compound & space group & case & functional & volume per atom [Å^3/atom] \\
\hline
RbKC2 & Cc & - & PBEsol & 26 \\
C6F8O4 & P-1 & - & HSE06+D3(BJ) & 13 \\
TiVNb$_{16}$ & C2/m & - & GFN1-xTB (tight binding) & 18 \\
BSe & P6$_{3}$/mmc & - & r2SCAN+rVV10 & 13 \\
CoNi & Pmma & at 20 gigapascals & r²SCAN & 10 \\
Nb$_{3}$Mn$_{8}$Zn & P3m1 & - & HISS & 12 \\
CoMn$_{2}$VO$_{6}$ & R3 & - & SevenNet-0 (machine-learned potential) & 11 \\
Fe$_{3}$ZnCd$_{2}$ & P4/mmm & - & PBEsol & 14 \\
La$_{4}$SnPbO$_{10}$ & P2/m & under uniaxial strain of +4.5% in the [010] direction & PET-OMat-S (machine-learned potential) & 14 \\
Zr$_{2}$NbRh$_{2}$ & Immm & - & PBEsol & 18 \\
Nb$_{2}$GeO$_{6}$ & C2/c & - & r²SCAN & 13 \\
Nb$_{3}$Ni$_{4}$ & I4/mmm & - & SG4 & 14 \\